DFT results

cobalt silicide (Co3Si) [I4/mcm, no. 140], (101) facet, 8.0 Å film
functional: DFT-PBEsol
surface energy γ: 2.3 J/m²

tantalum titanium carbide (Ta5Ti3C8) [R3m, no. 160], Si atom occupying a C lattice site (Si_C) (site 8 of 8), 12.5% Si
functional: DFT (LDA)
average DOS within approximately ±0.4 eV of the Fermi level: 0.372 states/eV per atom

rhodium zinc germanide (Rh4ZnGe2) [P4/mmm, no. 123], neutral missing Rh atom (v_Rh), 28-atom cell
functional: DFT-PBEsol
average DOS within approximately ±0.4 eV of the Fermi level: 0.369 states/eV per atom

intermetallic Zr2PdAl3 [P6_3/mmc, no. 194]
functional: DFT-HSE06
average DOS within approximately ±0.4 eV of the Fermi level: 0.681 states/eV per atom